{"formula": "monoclinic Ga2O3", "case": "pair made of an O self-interstitial and an O self-interstitial (O_{i}–O_{i}), charge -1, spin 1/2, about Ci symmetry, nucleus: Ga with 4 O at 1.84 to 1.88 Å, 2.48 Å from the atom with the most spin, mean of 2 alike", "xc": "HSE06 hybrid DFT", "remark": "this charge is never the stable one; the isotropic part lacks core polarization", "⁶⁹Ga isotropic hyperfine coupling [MHz]": -9.92, "axial hyperfine coupling constant b of ⁶⁹Ga (with A∥ = a + 2b) [MHz]": 0.87}
{"formula": "alpha-GaN", "case": "pair made of a F dopant on a N site and a Ga vacancy (F_{N}–V_{Ga}), charge +1, spin 1, about Cs symmetry, nucleus: Ga with 4 N at 1.88 to 1.99 Å, 3.29 Å from the atom with the most spin, mean of 2 alike", "xc": "PBEsol on HSE06 geometries", "remark": "the ground state is unsure; the isotropic part lacks core polarization", "⁶⁹Ga isotropic hyperfine coupling [MHz]": -18.7, "axial hyperfine coupling constant b of ⁶⁹Ga (with A∥ = a + 2b) [MHz]": 0.67}